Simulation summary

Compound	Symmetry	Case	Functional	Remark	Result
Sr$_2$TiSnO$_6$	#225	-	DFT-PBEsol	-	ΔH$_f$ -2.77 eV/atom
Cu$_3$Co$_4$Ru	#8	-	DFT-PBEsol	-	ΔH$_f$ 0.19 eV/atom
AlSe	-	ultrathin sheet, +1% biaxial strain in its plane	DFT-r2SCAN	without LO-TO splitting	highest-frequency Γ mode without LO–TO splitting 456 cm⁻¹
Mg2BeCd3Te6	P3m1	-	PET-OMat-S (machine-learned potential)	-	ΔH$_f$ -0.53 eV/atom
Y2Ni2Ga3	C2/m	-	PET-OMat-S (machine-learned potential)	-	ΔH$_f$ -0.60 eV/atom
TiIn$_2$AlO$_6$	#146	-1% biaxial strain in the (0001) plane	LAK	-	near-Fermi-level density of states (DOS, window half-width ≈ 0.2 eV) 0.454 states/eV per atom; electron spin polarization in an energy window around E$_F$ 96.09 %; largest single-site spin moment (m$_{max}$) 0.831 μ_B
NpP$_2$	#129	-	DFT-HSE06	-	magnetic moment 1.02 μ_B/atom
FeCo3Ni2	Amm2	-	HISS	-	near-Fermi-level density of states (DOS, window half-width ≈ 0.2 eV) 0.248 states/eV per atom; electron spin polarization in an energy window around E$_F$ -21.84 %; largest single-site spin moment (m$_{max}$) 3.232 μ_B
Pt$_2$NiPdSe$_8$	#2	-	r²SCAN+rVV10	-	atomic volume 19.9 Å3/atom
TiNiGe	#187	-	PET-OMat-S (machine-learned potential)	-	Voigt–Reuss–Hill shear modulus 78.81 GPa; VRH Young's modulus 199.8 GPa; single-crystal elastic constant C11 294.8 GPa; single-crystal elastic constant C12 121.1 GPa; single-crystal elastic constant C13 77.98 GPa; single-crystal elastic constant C33 190.0 GPa
BaFeRhO$_6$	#149	at 1.5 GPa	DFT-PBEsol	doubtful	single-crystal elastic constant C13 64.09 GPa; single-crystal elastic constant C33 111.1 GPa; single-crystal elastic constant C44 36.40 GPa; largest single-site spin moment (m$_{max}$) 1.757 μ_B; Poisson's ratio (Voigt–Reuss–Hill average) 0.338; isotropic aggregate V$_P$ 5.430 km/s
TiIr$_4$Al$_3$	#123	-	DFT-r2SCAN	-	near-Fermi-level density of states (DOS, window half-width ≈ 0.2 eV) 0.195 states/eV per atom
Sr$_3$RuO$_6$	#148	-	DFT-r2SCAN	-	electron spin polarization in an energy window around E$_F$ 98.05 %; largest single-site spin moment (m$_{max}$) 1.508 μ_B
Y$_2$IrPd$_3$	#166	-	HISS	-	near-Fermi-level density of states (DOS, window half-width ≈ 0.2 eV) 0.509 states/eV per atom
TaV$_2$Rh$_3$Ni$_6$	#12	-	DFT-PBEsol	-	near-Fermi-level density of states (DOS, window half-width ≈ 0.4 eV) 0.921 states/eV per atom
Ti$_4$MoCu$_3$	#123	-	DFT-PBEsol	-	magnetic moment 0.22 μ_B/atom
TaRuCo$_2$	#123	+2.4% uniaxial strain along [100]	DFT (LDA)	-	near-Fermi-level density of states (DOS, window half-width ≈ 0.2 eV) 1.005 states/eV per atom; Fermi velocity averaged over the Fermi surface 3.305 10⁵ m/s; ΔE vs. the undeformed cell 5.243 meV atom⁻¹; longitudinal stress in uniaxial tension (+) or compression (−) 5.791 GPa
MgFeRh$_4$Al$_2$	#123	-	DFT-HSE06	-	atomic volume 13.5 Å3/atom
Ca$_2$RhZnO$_6$	#12	-	PBEsol+DMFT	-	largest long-lived d-shell local moment in the paramagnetic state 1.694 μ_B; maximum instantaneous local moment of a d shell 2.174 μ_B
RhIn2	Fm-3m	-	r²SCAN+D3(BJ)-ATM	-	atomic volume 20.9 Å3/atom
TaPt	Pmma	-	DFT-PBEsol	without LO-TO splitting	highest-frequency Γ mode without LO–TO splitting 181 cm⁻¹
GaAlBP$_3$	#44	-	MACE-MPA-0 (machine-learned potential)	-	lowest ω$_{opt}$(Γ) (< 0 if imaginary) 100.7 cm⁻¹
Pd2CoNi4	Imm2	-	MACE-MPA-0 (machine-learned potential)	-	Voigt–Reuss–Hill shear modulus 83.17 GPa; VRH Young's modulus 217.9 GPa; Poisson's ratio (Voigt–Reuss–Hill average) 0.310; isotropic aggregate V$_P$ 5.566 km/s; transverse sound velocity v$_t$ of the polycrystalline aggregate 2.922 km/s; elastic Debye temperature θ$_D$ 421.1 K
InGeP	#156	+1.5% biaxial strain in the (0001) plane	DFT-HSE06	-	a 4.173 Å; c 10.09 Å; density ρ 4.765 g cm⁻³; avg. NN distance r$_{NN}$ 2.479 Å; shortest In nearest-neighbour distance 2.531 Å; longest In–neighbour distance in the first coordination sphere 2.661 Å